Calculated properties

With PET-OMAD-S (machine-learned potential), we obtain for ordered Sn0.1Si0.9 (space group Imm2) a bulk modulus of 81 GPa.
Calculations on AgGeSeS2 (space group C2/m) with rVV10 yield a bulk modulus of 30 GPa.
Calculations on CaNiPt2Al2 (space group Cmmm) with HSE06 yield a bulk modulus of 133 GPa.
Calculations on LiCa4Al3N6 (space group Im-3m) with HSE06 yield a bulk modulus of 67 GPa.
Calculations on RbAs (space group Cmcm) with PBEsol yield a bulk modulus of 17 GPa.
Calculations on GdAuF6 (space group R-3) with PBEsol yield a bulk modulus of 7 GPa.
With PET-OMat-S (machine-learned potential), we obtain for ordered MgIn0.5Al1.5O4 (space group R-3m) a bulk modulus of 162 GPa.
Calculations on Co3PtSi8 (space group Pm-3m) with r2SCAN yield a bulk modulus of 194 GPa.